Computed values

RPBE predicts that S at the fcc Ag Σ5 (210)[001] symmetric tilt GB (one solute atom per 0.75 nm²) (remark: the same calculation in r2SCAN missed its lab check) has a solute segregation energy to the lowest-energy site from a substitutional site in bulk Ag (negative if bound) of -0.51 eV.